Computed values

rev-vdW-DF2 predicts that MoI4 adsorbed on Si-terminated Mo3Si(110) precovered with 3.7 N(CH3)2 per nm² (1.35 nm² cell) (remark: the layer rearranges into a higher form than its reference, and a lower one may exist; the search may have missed a lower arrangement of the layer) has a shortest bond from adsorbate Mo to surface Si of 2.63 Å, a shortest bond from adsorbate Mo to surface Mo of 2.68 Å, a shortest bond from adsorbate I to surface Si of 2.86 Å, a shortest bond from adsorbate I to surface Mo of 2.85 Å and a longest Mo-I bond length within the adsorbate of 2.91 Å.